r²SCAN+rVV10 predicts that a C atom (in C2H6N; bonded to 3 H and N; one of 2 alike) of the adsorbed product of the step SiMe3* → SiMe2* + Me* (earlier: SiMe3(NMe2) dissociates at its bond to NMe2) on bare Ru(0001) (coverage 0.99 per nm²) (remark: the product may have lower forms) has an interatomic distance between bonded C and H atoms of 1.10 Å, an interatomic distance between bonded C and N atoms of 1.46 Å and a vertical distance above the highest heavy atom of the adsorbate-free surface of 2.7 Å.

r²SCAN+rVV10 predicts that a C atom (in C12H30HfN3; bonded to 3 H and C; one of 6 alike) of the adsorbed product of the step O-H* + Hf(NEt2)4 → O-Hf(NEt2)3* + HNEt2 on hydroxylated α-Al2O3(0001) surface with 15.3 bridging OH groups per nm² (adsorbed at a surface density of 0.73 × 10¹⁴ per cm²) (remark: the product may have lower forms) has an interatomic distance between bonded C and H atoms of 1.09 Å, a bond length d(C-C) of 1.53 Å and a vertical distance above the highest heavy atom of the adsorbate-free surface of 4.7 Å.

r²SCAN+rVV10 predicts that a C atom (in C9H17N2Zr; bonded to H, 2 C and Zr; one of 5 alike) of reacted ZrCp(NMe2)3 (split into C9H17N2Zr (on Mo and O) and C2H6N (on Mo)) on half-monolayer (2×1) phase of O in triply coordinated sites on Mo(110) (adsorbed at a surface density of 0.89 × 10¹⁴ per cm²) (remark: other products may be lower) has an interatomic distance between bonded C and H atoms of 1.08 Å, a C-C bond length (min) of 1.41 Å, a C-C bond length (max) of 1.42 Å, an interatomic distance between bonded C and Zr atoms of 2.53 Å and a vertical distance above the highest heavy atom of the adsorbate-free surface of 2.7 Å.

r²SCAN+rVV10 gives a C atom (in C2H4O; bonded to H, O and C, and to N of the surface) of reacted MeCHO (turned into C2H6NO (with NH2 from the slab, on Si)) on Si3N4(0001) (β phase, NH2: 6.0 nm⁻², NH: 6.0 nm⁻²) (adsorbed at a surface density of 0.67 × 10¹⁴ per cm²) (remark: other products may be lower) an interatomic distance between bonded C and H atoms of 1.09 Å, an interatomic distance between bonded C and O atoms of 1.44 Å, a bond length d(C-C) of 1.52 Å, a d(C–N_surf) of 1.44 Å and a vertical distance above the highest heavy atom of the adsorbate-free surface of 0.9 Å.

r²SCAN+rVV10 predicts that a C atom (bonded to H, 2 C and Zr; one of 5 alike) of intact adsorbed ZrCp(NMe2)3 on pristine am-InGaZnO4 surface (adsorbed at a surface density of 0.86 × 10¹⁴ per cm²) (remark: one small patch, and a learned potential made the glass; at best metastable, as a reacted form is lower) has an interatomic distance between bonded C and H atoms of 1.08 Å, a bond length d(C-C) of 1.41 Å, an interatomic distance between bonded C and Zr atoms of 2.55 Å and a vertical distance above the highest heavy atom of the adsorbate-free surface of 2.8 Å.

r²SCAN+rVV10 predicts that a C atom (bonded to H and 2 C; C-C 1.37 to 1.44 Å) of intact adsorbed pyrrole on dried amorphous SiO2, with strained, exposed Si and 1.4 free OH per nm² (coverage 0.69 per nm²) (remark: one small patch, and a learned potential made the glass; the surface is metastable, as it has a lower form) has an interatomic distance between bonded C and H atoms of 1.08 Å and a vertical distance above the highest heavy atom of the adsorbate-free surface of 0.5 Å.

r²SCAN+rVV10 gives a C atom (in C2H5; bonded to 2 H and C, and to Si of the surface) of reacted C2H4 (turned into C2H5 (with H from the slab, on Si)) on H/Si(110) (1 ML, one H on each top Si) (adsorbed at a surface density of 0.80 × 10¹⁴ per cm²) (remark: other products may be lower) an interatomic distance between bonded C and H atoms of 1.09 Å, a bond length d(C-C) of 1.53 Å, a d(C–Si_surf) of 1.90 Å and a vertical distance above the highest heavy atom of the adsorbate-free surface of 1.7 Å.

r²SCAN+rVV10 gives a C atom (in C6H16NSi; bonded to H, N and 2 C; one of 2 alike) of reacted SiH3(NiPr2) (split into C6H16NSi (on Co and Si) and H (on Co and Si)) on Si-terminated bare CoSi2(111) surface (outermost trilayer Si-Co-Si) (adsorbed at a surface density of 0.91 × 10¹⁴ per cm²) (remark: other products may be lower) an interatomic distance between bonded C and H atoms of 1.09 Å, an interatomic distance between bonded C and N atoms of 1.51 Å, a bond length d(C-C) of 1.53 Å and a vertical distance above the highest heavy atom of the adsorbate-free surface of 2.6 Å.

r²SCAN+rVV10 gives a C atom (bonded to H and 2 C, and to 2 Ru of the surface; one of 2 alike) of intact adsorbed CoCp2 on bare, unpassivated (110) RuAl (adsorbed at a surface density of 1.00 × 10¹⁴ per cm²) (remark: partly dissociated, with a bond stretched by over 18%; at best metastable, as a reacted form is lower) an interatomic distance between bonded C and H atoms of 1.21 Å, a C-C bond length (min) of 1.47 Å, a C-C bond length (max) of 1.49 Å, a distance from C to the nearest surface Ru atom of 2.10 Å, a longest adsorbate–surface C–Ru bond of 2.34 Å and a vertical distance above the highest heavy atom of the adsorbate-free surface of 1.8 Å.

r²SCAN+rVV10 predicts that a C atom (bonded to 3 H and O) of intact adsorbed MeOH on clean (010)-oriented NiSi surface (Pnma convention, b shorter than a and c) (adsorbed at a surface density of 0.89 × 10¹⁴ per cm²) (remark: the thin slab distorts; the surface is metastable, as it has a lower form) has an interatomic distance between bonded C and H atoms of 1.09 Å, an interatomic distance between bonded C and O atoms of 1.46 Å and a vertical distance above the highest heavy atom of the adsorbate-free surface of 2.7 Å.

r²SCAN+rVV10 gives a C atom (in C9H15Pt; bonded to 2 H and C, and to Ir of the surface) of the adsorbed product of the step Pt(MeCp)Me3 → C9H15Pt* + H* (Pt(MeCp)Me3 dissociates at a C-H bond of the ring's methyl) on adsorbate-free Ir (111) facet (adsorbed at a surface density of 0.98 × 10¹⁴ per cm²) (remark: the product may have lower forms) an interatomic distance between bonded C and H atoms of 1.09 Å, a bond length d(C-C) of 1.45 Å, a d(C–Ir_surf) of 2.12 Å and a vertical distance above the highest heavy atom of the adsorbate-free surface of 2.2 Å.

r²SCAN+rVV10 gives a C atom (in CHO2; bonded to H and 2 O) of reacted HCOOH (split into CHO2 (on Ti) and H (on N)) on bare, unpassivated (100) TiN (adsorbed at a surface density of 0.86 × 10¹⁴ per cm²) (remark: other products may be lower) an interatomic distance between bonded C and H atoms of 1.10 Å, an interatomic distance between bonded C and O atoms of 1.26 Å and a vertical distance above the highest heavy atom of the adsorbate-free surface of 2.6 Å.